polar orthorhombic (Pca21) Hf0.5Zr0.5O2 with Y on 6.25% of the cation sites and compensating vacancies on 1.56% of the O sites, (001) film at -1% biaxial strain, one quasi-random Hf15Zr15Y2O63 cell, lowest unconstrained path found for polarization reversal in 32 formula units
functional: DFT-LDA
remark: not checked against measurements
switching barrier: 33.2 meV per formula unit

reaction Al(C2H5)2(acac)* → Al(C2H5)(acac)* + C2H5* on Al/Ni-terminated NiAl(110), acac: acetylacetonate
functional: harmonic transition-state theory on rev-vdW-DF2
remark: this method missed its lab check on barriers
log10 of the forward rate constant in s⁻¹ (200 °C): 3.5
log10 of the forward rate constant in s⁻¹ (300 °C): 4.9
log10 of the forward rate constant in s⁻¹ (400 °C): 6.0
log10 of the backward rate constant in s⁻¹ (300 °C, per site at unit coverages): 1.2
log10 of the reaction probability per collision from the gas (300 °C): -6.7

polar orthorhombic (Pca21) HfO2 with Sc on 6.25% of the cation sites and compensating vacancies on 1.56% of the O sites, (001) thin film under -1% epitaxial strain, equal biaxial, one Hf30Sc2O63 SQS supercell, single-domain, Cartesian 1 along the longest lattice vector of the polar cell, 3 along +P with fluorite as the zero of polarization
functional: DFT (PBEsol)
remark: not checked against measurements
piezoelectric constant e33: -0.91 C/m²
piezoelectric constant e31: -0.98 C/m²
piezoelectric constant e32: -1.29 C/m²
piezoelectric constant e15: -0.09 C/m²
piezoelectric constant e24: 0.72 C/m²

iron-doped tetragonal ZrO2 (space group P42/nmc) with Fe on 6.25% of its cation sites and compensating vacancies on 1.56% of its O sites, fully relaxed Zr30Fe2O63 supercell, one special quasi-random structure
functional: r2SCAN meta-GGA
remark: the same calculation in r2SCAN+rVV10 missed its lab check; the cell is held, and may deform if free
mean static permittivity (at fixed strain): 53.3
lowest principal static permittivity (at fixed strain): 19.5
middle principal static permittivity (at fixed strain): 63.0
highest principal static permittivity (at fixed strain): 77.4

amorphous In-Ga-Zn oxide (In:Ga:Zn = 5:1:6), O atom (of a hydroxyl; neighbours In at 2.13 Å (which has 5 O), In at 2.21 Å (5 O), In at 2.47 Å (6 O); H at 1.006 Å; 1.01 Å from the defect) at an O vacancy holding two H (charge +2; as one H on metal and a hydroxyl; the missing O was bonded to 3 In; nearest metals In at 2.0 Å, In at 2.3 Å, In at 2.6 Å, In at 2.9 Å and In at 3.3 Å)
functional: r2SCAN meta-GGA
remark: such values missed their lab check; a learned potential made the glass; the sign means little, as η is near 1
quadrupole coupling C_Q of ¹⁷O: -3.79 MHz
field-gradient asymmetry η: 0.93

a-InGaZnO4 at a low density of 5.53 g/cm³, Zn atom (bonded to 5 O at 1.90 to 2.18 Å), quenched sample no. 6, free of defects
functional: r2SCAN with semicore states
remark: such values missed their lab check; a learned potential made the glass
quadrupole coupling C_Q of ⁶⁷Zn: -10.8 MHz

HF-induced Ge-Ge bond breaking in GeH2(OH)-GeH3 (a germanium cluster model) in water, 1 M etchant, 3 more waters treated explicitly, associative channel
functional: LC-ωPBE-D3(BJ)/SMD//B3LYP-D4
remark: this method missed its lab check
Gibbs energy of the reactant complex relative to the separated reactants (25 °C): 16.3 kJ/mol
Gibbs energy of the first transition state relative to the separated reactants (Ge-F forms and 4 H transfers, 25 °C): 64.1 kJ/mol
Gibbs energy of the first intermediate relative to the separated reactants (adduct, 25 °C): 11.0 kJ/mol
Gibbs energy of the second intermediate relative to the separated reactants (with the bond broken and a new group on the center, 25 °C): 158.6 kJ/mol
Gibbs energy of the product complex relative to the separated reactants (25 °C): 4.4 kJ/mol

amorphous In-Ga-Zn-O (In:Ga:Zn = 3:1:2), O atom (bonded to 4 In at 2.06 to 2.36 Å), quenched sample no. 6, free of defects
functional: LAK on r2SCAN geometries
remark: such values missed their lab check; a learned potential made the glass
quadrupole coupling C_Q of ¹⁷O: 1.93 MHz

Si3N4/GaN(1-100) interface, mean line of the regular N atoms inside the amorphous Si3N4 in a stack
functional: PBEsol ΔSCF on HSE06 geometries
remark: one small model of the interface; includes this model's interface dipole
core-level N 1s binding-energy shift (relative to the mean line inside the GaN): -0.33 eV

Si(001)-(2×1), bare except at the reaction site, reaction SiH3* → SiH2* + H* (decomposition of an adsorbed fragment; the group's H moves to a surface Si atom that is bonded to its site, and its Si atom bonds to a surface Si atom that is bonded to its site) at neighbouring atoms of two dimers in one row (Si-SiH3 and Si-H), 2.36 nm² supercell
functional: HSE06-D3(BJ)//r2SCAN+rVV10
remark: r2SCAN+rVV10 missed its lab check on barriers; a state with two lone dangling bonds may have a lower, spin-polarized form
activation barrier: 0.63 eV
reverse barrier: 0.84 eV

GaF3(01-12) with one added GaF3 unit, reaction Ga* + 3 F* + 2 Al(CH3)3(g) → GaF(CH3)2(g) + 2 AlF(CH3)2(g) at the added Ga atom (originally bonded to 6 F), 2.01 nm² cell
functional: r2SCAN+rVV10
remark: this method missed its lab check on which materials etch
overall reaction energy per atom removed: 0.28 eV

aqueous Si-N acid hydrolysis of Si(NH2)2F-NHSiH3 (SiN cluster model) with H3O⁺, 1 M etchant, 2 more waters treated explicitly, associative channel
functional: ωB97M-V/SMD//B3LYP-D4
remark: this method missed its lab check
electronic energy of the reactant complex relative to the separated reactants: -72.5 kJ/mol
electronic energy of the first transition state relative to the separated reactants (Si-O forms): -63.9 kJ/mol
electronic energy of the first intermediate relative to the separated reactants (adduct): -99.3 kJ/mol
electronic energy of the second transition state relative to the separated reactants (3 H transfers): -84.7 kJ/mol
electronic energy of the second intermediate relative to the separated reactants (adduct): -160.5 kJ/mol
electronic energy of the third transition state relative to the separated reactants (Si-O forms): -129.6 kJ/mol

bare Ru(0001) surface, reaction C6H9* + H2O → hexyne + OH* at a full inhibitor layer of 3-hexyne (bound by hexyne → C6H9* + ½ H2; 3.2 per nm²), surface cell area 1.57 nm²
functional: optB88-vdW//r2SCAN+rVV10
remark: r2SCAN+rVV10 missed its lab check on layers' densities and losses; a higher saddle may lie on the way
activation barrier (from the adsorbed state): 0.86 eV
transition-state energy (relative to the separated reactants): 0.65 eV

MoF5* dissociation into MoF4* and F* on the Si-terminated (112) surface of tetragonal MoSi2 with 7.3 preadsorbed H atoms per nm², supercell area of 1.24 nm²
functional: harmonic transition-state theory on optB88-vdW//rev-vdW-DF2
remark: the same calculation in rev-vdW-DF2 missed its lab check on clean surfaces' barriers; the layer rearranges into a higher form than its reference, and a lower one may exist; no saddle, as the path falls straight to the products; may be too fast, as any rise to the separated fragments isn't counted; further bonds break past the saddle
log10 of the reaction probability per collision from the gas (300 °C, if the layer doesn't block it): 0.0

CSL Σ3 asymmetric tilt grain boundary (55-4)/(-1-18), common axis [1-10], in fcc aluminum
functional: r2SCAN meta-GGA
remark: not checked against measurements
work of separation to the crystal's plain, relaxed faces: 1.59 J/m²
work of cleaving the perfect crystal on the boundary's planes: 2.10 J/m²

gas-phase dissociative electron attachment e⁻ + Si(OH)(OtBu) → Si(OtBu)⁻ + OH
functional: ωB97M-V//ωB97X-D3(BJ)
remark: not checked against measurements
thermochemical threshold energy at 0 K: 5.06 eV

the Σ3 (441)/(225)[1-10] asymmetric tilt grain boundary in rock-salt TiN
functional: r2SCAN meta-GGA
radius of the largest interstitial hole, to the nearest nucleus: 2.01 Å

CHCHCHCCH on the Al-terminated (100) surface of RuAl
functional: r2SCAN+rVV10//rev-vdW-DF2
remark: the same calculation in rev-vdW-DF2 missed its lab check
formation energy (against CH4(g) and H2(g)): 6.96 eV

diffusion of the Al self-interstitial in bulk RhAl
functional: DFT (PBEsol)
remark: the same calculation in r2SCAN missed its lab check
migration barrier: 0.19 eV

low quartz (silicon dioxide), Ir atom occupying a Si lattice site (IrSi), charge 0, spin 3/2, about C1 symmetry, nucleus: O with 1 Si at 1.61 Å and 1 Ir at 1.84 Å, 1.84 Å from the atom with the most spin
functional: r2SCAN on HSE06 geometries
quadrupole coupling eQVzz/h of ¹⁷O: -4.83 MHz
net spin on the atom (in its Voronoi cell): 0.279 electrons

amorphous In-Ga-Zn-O (In:Ga:Zn = 2:1:1), Zn atom (bonded to 4 O; 2.68 Å from the defect) at interstitial H (charge -1; as a hydroxyl; nearest metals Ga at 2.3 Å, Ga at 2.4 Å, Zn at 2.6 Å, Zn at 2.6 Å and Zn at 2.6 Å)
functional: r2SCAN meta-GGA
remark: not checked against measurements; a learned potential made the glass; it may ionize in a larger cell; metals trap two of the electrons, and in HSE06 such forms are almost never as stable as charge +1; without the cell's charged background, about 0.2 eV higher per unit of positive charge; with the core hole its sign may differ
initial-state Zn 1s binding-energy shift (relative to its element's mean in the defect-free film): 0.00 eV
initial-state Zn 1s binding-energy shift (relative to the same atom without the defect): 0.00 eV

diamond-cubic Ge (Fd-3m), interstitial O, at the measured lattice, charge 0
functional: r2SCAN meta-GGA
Bader charge of Ge (one atom 4.5 Å from the defect's centre): 0.01 e
Bader charge of Ge (mean over 2 atoms 5.0 Å from the defect's centre): -0.01 e

hydroxyl-covered monoclinic HfO2(-111) with OH densities of 2.3 nm⁻² (terminal) and 2.3 nm⁻² (bridging), Zr atom (in C6H18N3Zr; bonded to 3 N, and to 2 O of the surface) of reacted Zr(NMe2)4 (split into C6H18N3Zr (on Hf and O) and C2H7N (with H from the slab, with no bond to the surface)), areal coverage of 0.76 per square nanometer
functional: r2SCAN ΔSCF on r2SCAN+rVV10 geometries
remark: not checked against measurements; other products may be lower; less sure for a transition metal in a compound
core-level Zr 3d5/2 binding-energy shift (relative to Zr bonded to 4 N in gaseous Zr(NMe2)4): 0.55 eV
initial-state part of the Zr 3d5/2 shift (relative to Zr bonded to 4 N in gaseous Zr(NMe2)4): 1.45 eV
final-state (screening) part of the Zr 3d5/2 shift (relative to Zr bonded to 4 N in gaseous Zr(NMe2)4): -0.90 eV

amorphous In-Ga-Zn oxide (In:Ga:Zn = 1:1:4), O atom (bonded to 2 In and 1 Zn; to 2 In and 2 Zn without the defect; 2.25 Å from the defect) at interstitial H (charge -1; as H on metal; nearest metals Zn at 1.7 Å, In at 1.8 Å, Zn at 2.6 Å, Ga at 3.2 Å and Zn at 3.2 Å)
functional: HSE06 on r2SCAN geometries
remark: such values missed their lab check; a learned potential made the glass; usually not the lowest form at this charge; the sign means little, as η is near 1
quadrupole coupling C_Q of ¹⁷O: 4.41 MHz